First-principles data

crystal	symmetry	case	functional	remark	result
WPd₄	I4/m, tetragonal	-	r²SCAN	doubtful: the average over energy may be far from the value at the Fermi level itself, and can even change the other way	density of states within about 0.2 eV of the Fermi energy 0.704 states/eV per atom
CsCl-type CoGa	-	[001] axis strained uniaxially by +1.2%	r²SCAN	doubtful: the average over energy may be far from the value at the Fermi level itself, and can even change the other way	density of states within about 0.2 eV of the Fermi energy 0.606 states/eV per atom
Na₂Hg₂CaBi₂	R3̄m, rhombohedral	(0001) biaxial strain, ε = -1%	GGA-PBEsol	-	volume per atom 29.0 Å³/atom
Na₂ZnSiSe₄	I4̄, tetragonal	-	vdW-DF	doubtful: it includes the strain energy of another functional's geometry	E_f -0.88 eV/atom
MnTaMoIr	F4̄3m, cubic	-	r²SCAN	doubtful	θ_D from elastic constants 377.4 K
Li₃ErBi₂	P3̄m1, trigonal	-	GGA-PBEsol	-	magnetic moment per atom 0.43 μB/atom
Sn2Te	Cmcm	-	GGA-PBEsol	-	volume per atom 27.3 Å³/atom
RhNiSi₃Ge	Pm, monoclinic	-	LDA	doubtful: it includes the strain energy of another functional's geometry	E_f -0.42 eV/atom